Calculated properties

We ran transition-state theory on optB88-vdW//r2SCAN+rVV10 (no better than guessing on published processes) on the initial uptake of tetrakis(dimethylamido)hafnium after the inhibitor acetic acid (100 Pa; a full layer wherever it stays) on pristine W(110) against AlN(0001) whose top-layer Al atoms carry NH₂ (75%) or NH₃ (25%) (precursor partial pressure 10 Pa) (remark: r2SCAN+rVV10 missed its lab check on sticking probabilities; first steps on ideal surfaces, not a film's selectivity; this approach missed its lab check on selectivity; uptake on W(110) is rough) and found that its log10 of the uptake rate on W(110) over that on AlN (150 °C) is -27.4, its log10 of the uptake rate on W(110) over that on AlN (250 °C) is -22.6 and its log10 of the uptake rate on W(110) over that on AlN (350 °C) is -19.4.